| crystal | symmetry | system | theory | calculated lowest direct bandgap [eV] |
|---|---|---|---|---|
| Ga2AlAs2Sb | No. 156 | +0.5% [11-20] uniaxial strain | PBE0+D3(BJ)-ATM | 1.248 |